compound  symmetry  functional  remark  energy of mixing from LaYO3 and LuYO3 in the C2/m structure [meV/atom]
LaLuY2O6  Cm  PBE  doubtful: it includes the strain energy of another functional's geometry  8.107